Simulation summary

According to r²SCAN, amorphous Ni10Ta46Ti44 (remark: a learned potential made the glass; some cells are partly ordered; not converged) has a thermopower at 300 K of 3.9 μV K⁻¹.
According to r²SCAN, amorphous Zr0.5Ir0.1N0.4 (remark: a learned potential made the glass; not converged) has a thermopower at 300 K of -0.9 μV K⁻¹.
At the r²SCAN level, amorphous Ni61Si10Ta29 (remark: a learned potential made the glass; not converged) shows a thermopower at 300 K of -1.0 μV K⁻¹.
At the r²SCAN level, amorphous B17Ni63Si20 (remark: a learned potential made the glass; not converged) shows a thermopower at 300 K of 3.5 μV K⁻¹.
According to r²SCAN, amorphous N47Mo36Si17 (remark: a learned potential made the glass; not converged) has a thermopower at 300 K of -4.1 μV K⁻¹.
According to r²SCAN, amorphous Ta62Si38 (remark: a learned potential made the glass; not converged) has a thermopower at 300 K of -2.5 μV K⁻¹.
At the r²SCAN level, amorphous Al24W76 (remark: a learned potential made the glass; some cells are partly ordered; not converged) shows a thermopower at 300 K of -0.9 μV K⁻¹.
At the r²SCAN level, amorphous Ca30La44Ti26 (remark: a learned potential made the glass; the alloy has partly unmixed; not converged) shows a thermopower at 300 K of 0.2 μV K⁻¹.
At the r²SCAN level, amorphous B18Ni44P7Pt31 (remark: a learned potential made the glass; not converged) shows a thermopower at 300 K of -0.4 μV K⁻¹.
According to r²SCAN, amorphous Mo52Ta26Ti22 (remark: a learned potential made the glass; some cells are partly ordered; not converged) has a thermopower at 300 K of 2.1 μV K⁻¹.
At the r²SCAN level, amorphous B10Ni25P25W40 (remark: a learned potential made the glass; not converged) shows a thermopower at 300 K of 1.4 μV K⁻¹.
At the r²SCAN level, amorphous W0.6B0.2N0.2 (remark: a learned potential made the glass; not converged) shows a thermopower at 300 K of -5.7 μV K⁻¹.
According to r²SCAN, amorphous Ni51Ta49 (remark: a learned potential made the glass; not converged) has a thermopower at 300 K of 1.1 μV K⁻¹.
According to r²SCAN, amorphous Si32W68 (remark: a learned potential made the glass; not converged) has a thermopower at 300 K of -1.1 μV K⁻¹.
According to r²SCAN, amorphous Mo47N33W20 (remark: a learned potential made the glass; not converged) has a thermopower at 300 K of -1.5 μV K⁻¹.
According to r²SCAN, amorphous Ni0.5Zr0.5 (remark: a learned potential made the glass; not converged) has a thermopower at 300 K of 2.3 μV K⁻¹.
According to r²SCAN, amorphous Ir8Ta38W54 (remark: a learned potential made the glass; some cells are partly ordered; not converged) has a thermopower at 300 K of 2.1 μV K⁻¹.
At the r²SCAN level, amorphous Cu12Ta24W64 (remark: a learned potential made the glass; not converged) shows a thermopower at 300 K of 3.6 μV K⁻¹.
According to r²SCAN, amorphous W65Si29Al6 (remark: a learned potential made the glass; some cells are partly ordered; not converged) has a thermopower at 300 K of -4.6 μV K⁻¹.
At the r²SCAN level, amorphous B37Ta5W58 (remark: a learned potential made the glass; not converged) shows a thermopower at 300 K of -0.3 μV K⁻¹.
At the r²SCAN level, amorphous B21Cu59Pd13Zr7 (remark: a learned potential made the glass; not converged) shows a thermopower at 300 K of 3.1 μV K⁻¹.
At the r²SCAN level, amorphous Cu59Zr41 (remark: a learned potential made the glass; not converged) shows a thermopower at 300 K of 1.9 μV K⁻¹.
According to r²SCAN, amorphous P18Pt8W74 (remark: a learned potential made the glass; not converged) has a thermopower at 300 K of -1.7 μV K⁻¹.
At the r²SCAN level, amorphous Pd80Si20 (remark: a learned potential made the glass; not converged) shows a thermopower at 300 K of 1.1 μV K⁻¹.
At the r²SCAN level, amorphous Zr71Au19Cu10 (remark: a learned potential made the glass; not converged) shows a thermopower at 300 K of 2.0 μV K⁻¹.
At the r²SCAN level, amorphous Ca0.4Zr0.4Cu0.2 (remark: a learned potential made the glass; the alloy has partly unmixed; not converged) shows a thermopower at 300 K of 1.4 μV K⁻¹.
According to r²SCAN, amorphous P22Zr78 (remark: a learned potential made the glass; not converged) has a thermopower at 300 K of 1.5 μV K⁻¹.
According to r²SCAN, amorphous Ni0.5W0.5 (remark: a learned potential made the glass; not converged) has a thermopower at 300 K of 2.0 μV K⁻¹.
At the r²SCAN level, amorphous B40Ni52P8 (remark: a learned potential made the glass; not converged) shows a thermopower at 300 K of 2.4 μV K⁻¹.
At the r²SCAN level, amorphous Al20Ir28Ni36P16 (remark: a learned potential made the glass; not converged) shows a thermopower at 300 K of 3.3 μV K⁻¹.